Calculated properties

MgZrCuZn (F-43m) was studied in PET-MAD-S 1.6 (machine-learned potential) (remark: without LO-TO splitting), where its highest optical phonon frequency at Γ equals 271 cm⁻¹.